Calculated properties

N12 gives V6Cu3Ag [Amm2, #38] a volume of 13.0 Å³/atom.